Computed values

BaMg2Sb2 (barium magnesium antimonide) [P-3m1] by r²SCAN -> computed energy gap 1.2 eV
LiCa2CuN2 (lithium calcium copper nitride) [P4_2/mnm] by HSE06 -> computed energy gap 2.1 eV
zinc metagermanate ilmenite by HSE06 -> computed energy gap 4.5 eV
AlGeTe3 [P-31m] by HSE06 -> computed energy gap 1.7 eV
ZnNiF6 [R-3] by HSE06 -> computed energy gap 3.7 eV
defect chalcopyrite zinc aluminum telluride by HSE06 -> computed energy gap 2.5 eV
scheelite-type caesium perrhenate by an optimally tuned hybrid with spin-orbit coupling -> computed energy gap 7.6 eV
GeSe2 (germanium(IV) selenide) [P4_2/nmc] by TASK -> computed energy gap 1.1 eV; vs measured: GeSe2 (amorphous): optical gap = 2.24 eV (298 K, approximate)
SrSn3O2F10 [C2/m] by HSE06 -> computed energy gap 5.4 eV
MgMnTiO4 (magnesium manganese titanium oxide) [P4_322] by r2SCAN+U -> computed energy gap 2.2 eV
LiSmTe2 [R-3m] by DD-r2SCANH (remark: 4f levels left out) -> computed energy gap 1.8 eV
ScGaO3 (scandium gallium oxide) [C2/m] by HSEsol -> computed energy gap 5.4 eV
Ba2InTaO6 [Fm-3m] by HSE06 -> computed energy gap 5.9 eV
YAlO3 (yttrium monoaluminate) [Pnma] by DD-r2SCANH with spin-orbit coupling -> computed energy gap 8.6 eV
ScTiO [P4/nmm] by r²SCAN -> computed energy gap 0.0 eV
Zn2InCr3S8 (zinc indium chromium sulfide) [R-3m] by HSE06 -> computed energy gap 2.5 eV